Crystal	Symmetry	Theory	Result
zinc indium sulfide (ZnIn2S4)	I-42m, No. 121	r²SCAN	electron eff. mass (ab plane) 0.21 m0; conduction-band effective mass along c 0.24 m0
C28H10F10	P-1, No. 2	r2SCAN+rVV10	effective mass of electrons at an angle of 6° to the crystallographic c axis 4.3 m0; electron effective mass at 14° from the b axis 6.8 m0; electron effective mass at 9° from the normal to the bc plane 9.3 m0
barium orthothiophosphate (Ba3P2S8)	P-3m1, No. 164	r2SCAN+rVV10	electron eff. mass (ab plane) 0.42 m0; conduction-band effective mass along c 0.83 m0
Bi2O3	P1	r²SCAN	electron effective mass along an axis tilted 7 degrees from [011] 0.41 m0; electron effective mass along an axis tilted 15 degrees from [01−1] 0.84 m0; me* (9° from [100]) 2.4 m0
Ca2TiVO6	C2/m	r2SCAN+U	me* (⊥ bc) 0.65 m0; electron effective mass along b 1.3 m0; conduction-band effective mass along c 1.3 m0
manganese metagermanate ilmenite	-	r2SCAN+U	electron eff. mass (ab plane) 0.32 m0; conduction-band effective mass along c 0.35 m0
Ba2HI2F	P-4m2, No. 115	r2SCAN+rVV10	electron eff. mass (ab plane) 0.42 m0; conduction-band effective mass along c 1.3 m0
CaV3O(PO4)3	P21	r2SCAN+U	electron effective mass along b 28 m0; electron effective mass along the a axis 35 m0
Y2TeO6	P212121, No. 19	r²SCAN	electron effective mass along the a axis 0.61 m0; electron effective mass along b 0.64 m0; conduction-band effective mass along c 0.68 m0
MgZnPbAs2	P3m1, No. 156	r²SCAN	electron eff. mass (ab plane) 0.36 m0; conduction-band effective mass along c 0.11 m0
C12H9ClN2O2Ru	P-1	r2SCAN+rVV10	electron effective mass along an axis tilted 10 degrees from [110] 3.0 m0; electron effective mass along an axis tilted 4 degrees from [1−10] 6.6 m0
Na2CuO2	Immm, No. 71	r²SCAN	electron effective mass along the a axis 1.5 m0; conduction-band effective mass along c 1.7 m0; electron effective mass along b 2.3 m0
C12H17BO4S	P-1, No. 2	r2SCAN+rVV10	electron effective mass at 6° from the normal to the bc plane 18 m0; effective mass of electrons at an angle of 2° to the crystallographic c axis 27 m0
IrI2Br	C2/m, No. 12	r2SCAN+rVV10	electron effective mass along [101] 0.58 m0; electron effective mass along b 1.0 m0; electron effective mass along [10−1] 2.8 m0
vanadium dioxide (VO2)	P-1, No. 2	r2SCAN+U	electron effective mass at 7° from the normal to the ab plane 2.4 m0; electron effective mass along an axis tilted 19 degrees from [110] 12 m0; electron effective mass along an axis tilted 14 degrees from [1−10] 18 m0
Li2RuCdH6	Cm, No. 8	r²SCAN	electron effective mass at 2° from the normal to the ab plane 0.51 m0; electron effective mass along b 1.1 m0; me* (2° from [100]) 1.9 m0
K2TlVTe4	I-42m, No. 121	r2SCAN+rVV10	electron eff. mass (ab plane) 1.7 m0; conduction-band effective mass along c 0.83 m0
C32H34N4O10	P-1, No. 2	r2SCAN+rVV10	me* (2° from [100]) 4.4 m0
C9H3DyO6	P4322	r2SCAN+rVV10	electron eff. mass (ab plane) 19 m0; conduction-band effective mass along c 8.9 m0
Rb3Tl3PtO8	R-3m, No. 166	r²SCAN	electron eff. mass (ab plane) 0.55 m0; conduction-band effective mass along c 0.52 m0
MnH2Cl4	C2/m	r2SCAN+U+rVV10	electron effective mass along b 0.86 m0; electron effective mass along an axis tilted 17 degrees from [10−1] 3.3 m0
(C3H5ON2)(NO3)	Cc, No. 9	r2SCAN+rVV10	electron effective mass along b 9.9 m0; electron effective mass at 5° from the normal to the bc plane 13 m0; effective mass of electrons at an angle of 5° to the crystallographic c axis 25 m0
Tl4YCl7	C2/m	r2SCAN+rVV10	electron effective mass along b 0.52 m0; effective mass of electrons at an angle of 25° to the crystallographic c axis 0.77 m0; electron effective mass along an axis tilted 18 degrees from [101] 2.6 m0
Na3DyTm2S6	C2/m, No. 12	r²SCAN	electron effective mass along the a axis 0.48 m0; electron effective mass along b 0.48 m0; electron effective mass perpendicular to the ab plane 0.73 m0